Crystal  Case  Functional  Remark  Segregation energy E_seg (zero: solute substituting in bulk TiSi2, negative: bound) [eV]
As replacing Si at the (131) twin boundary in C54-phase TiSi2  substitutional on the Si sublattice, 3.6 Å from the grain-boundary plane, coverage 1 atom per 0.73 nm², cell with a shortest and c longest  r²SCAN  not checked against measurements  0.10